{"compound": "R-3m Ti8C5(01-12) on I4/mmm Hf3Te2(001)", "method": "r2SCAN+rVV10", "work of interfacial separation [J m-2]": 1.02, "shortest nearest-neighbor distance across the interface [Å]": 2.79, "contact potential difference [eV]": 0.0294}
{"compound": "Pnma Sr2Si(100) on P-6m2 InSe(0001)", "method": "r2SCAN+rVV10", "work of interfacial separation [J m-2]": 0.535, "shortest nearest-neighbor distance across the interface [Å]": 3.11, "interface dipole potential [eV]": -2.00}
{"compound": "cementite-type Cr3C(011) deposited on hexagonal Hf(10-10), coincidence cell 2", "method": "r2SCAN+rVV10", "work of interfacial separation [J m-2]": 5.05, "shortest nearest-neighbor distance across the interface [Å]": 2.24, "contact potential difference [eV]": 0.666}
{"compound": "cubic Si(110) deposited on orthorhombic LaGaO3(100), coincidence cell 2", "method": "r2SCAN+rVV10", "work of interfacial separation [J m-2]": 1.99, "shortest nearest-neighbor distance across the interface [Å]": 1.75, "interface dipole potential [eV]": 2.30}
{"compound": "cubic CeO2(111) deposited on hexagonal Sr3GaN3(0001)", "method": "r2SCAN+rVV10", "work of interfacial separation [J m-2]": 0.996, "shortest nearest-neighbor distance across the interface [Å]": 2.11, "interface dipole potential [eV]": 1.02}
{"compound": "Im-3m Li(100) on P6/mmm YbSi2(11-20), fit 3", "method": "r2SCAN+rVV10", "work of interfacial separation [J m-2]": 1.46, "shortest nearest-neighbor distance across the interface [Å]": 2.48}
{"compound": "HfO2(010) [Pbca] deposited on monoclinic YNbO4(010)", "method": "r2SCAN+rVV10", "work of interfacial separation [J m-2]": 2.72, "shortest nearest-neighbor distance across the interface [Å]": 2.12, "interface dipole potential [eV]": 0.658}
{"compound": "cubic BaO(100) deposited on cubic LaN(100)", "method": "r2SCAN+rVV10", "work of interfacial separation [J m-2]": 1.18, "shortest nearest-neighbor distance across the interface [Å]": 2.60, "interface dipole potential [eV]": -1.73}
{"compound": "tetragonal Cu2ZnGeSe4(001) deposited on orthorhombic SrZrO3(010)", "method": "r2SCAN+rVV10", "work of interfacial separation [J m-2]": 0.892, "shortest nearest-neighbor distance across the interface [Å]": 1.92, "interface dipole potential [eV]": 0.309}
{"compound": "Immm Nb3B4(001) on Cmcm SnSe(010), fit 2", "method": "r2SCAN+rVV10", "remark": "this method failed a lab check: work of separation", "work of interfacial separation [J m-2]": 2.40}
{"compound": "orthorhombic SrCaSi(001) deposited on tetragonal SnO2(100)", "method": "r2SCAN+rVV10", "work of interfacial separation [J m-2]": 2.40, "shortest nearest-neighbor distance across the interface [Å]": 1.69, "interface dipole potential [eV]": -3.28}
{"compound": "P21/m ZrTe3(10-1) on Fm-3m CaF2(110)", "method": "r2SCAN+rVV10", "remark": "this method failed a lab check: work of separation", "work of interfacial separation [J m-2]": 0.333}
{"compound": "3C-Ag(100) deposited on cubic PbTe(100)", "method": "r2SCAN+rVV10", "remark": "this method failed a lab check: work of separation", "work of interfacial separation [J m-2]": 1.03}
{"compound": "matlockite-type CaHBr(001) deposited on orthorhombic perovskite YScO3(001)", "method": "r2SCAN+rVV10", "work of interfacial separation [J m-2]": 0.430, "shortest nearest-neighbor distance across the interface [Å]": 2.40, "interface dipole potential [eV]": 0.0459}
{"compound": "monoclinic CaGa4O7(20-1) deposited on hexagonal BN(0001), coincidence cell 2", "method": "r2SCAN+rVV10", "work of interfacial separation [J m-2]": 0.323, "shortest nearest-neighbor distance across the interface [Å]": 2.83, "interface dipole potential [eV]": 0.213}
{"compound": "orthorhombic Sr2SnS4(010) deposited on tetragonal CuGaS2(110), coincidence cell 2", "method": "r2SCAN+rVV10", "work of interfacial separation [J m-2]": 0.688, "shortest nearest-neighbor distance across the interface [Å]": 2.34, "interface dipole potential [eV]": -1.48}
{"compound": "orthorhombic SiSe2(010) deposited on monoclinic BiS2(10-1)", "method": "r2SCAN+rVV10", "work of interfacial separation [J m-2]": 0.196, "shortest nearest-neighbor distance across the interface [Å]": 3.41, "interface dipole potential [eV]": 0.0121}
{"compound": "monoclinic Bi2O3(010) deposited on hexagonal MoSe2(0001)", "method": "r2SCAN+rVV10", "work of interfacial separation [J m-2]": 0.283, "shortest nearest-neighbor distance across the interface [Å]": 3.12, "interface dipole potential [eV]": -0.140}
{"compound": "cubic ZnGa2O4(111) deposited on hexagonal MoTe2(0001)", "method": "r2SCAN+rVV10", "work of interfacial separation [J m-2]": 0.760, "shortest nearest-neighbor distance across the interface [Å]": 2.53, "interface dipole potential [eV]": 0.837}
{"compound": "P42/mnm TiO2(100) on F-43m BeTe(100)", "method": "r2SCAN+rVV10", "work of interfacial separation [J m-2]": 0.824, "shortest nearest-neighbor distance across the interface [Å]": 1.50, "interface dipole potential [eV]": -0.298}
{"compound": "P63mc GaN(11-20) on Pnma CaTiO3(010)", "method": "r2SCAN+rVV10", "work of interfacial separation [J m-2]": 2.39, "shortest nearest-neighbor distance across the interface [Å]": 2.00, "interface dipole potential [eV]": 3.49}
{"compound": "film of Ir(001) on TiO2(100) (rutile structure)", "method": "r2SCAN+rVV10", "remark": "this method failed a lab check: a work of adhesion's change between two substrates", "work of separation (WoS) [J m-2]": 1.31, "min(W_sep, 2γ_metal) [J m-2]": 1.31, "wetting angle θ [degrees]": 129}
{"compound": "P-3m1 CaCd2Sb2(0001) on Pm-3m BaSnO3(110)", "method": "r2SCAN+rVV10", "work of interfacial separation [J m-2]": 0.823, "shortest nearest-neighbor distance across the interface [Å]": 2.20, "interface dipole potential [eV]": -0.183}
{"compound": "orthorhombic Bi2MoO6(100) deposited on cubic MgAl2O4(110)", "method": "r2SCAN+rVV10", "work of interfacial separation [J m-2]": 1.88, "shortest nearest-neighbor distance across the interface [Å]": 1.83, "interface dipole potential [eV]": 0.184}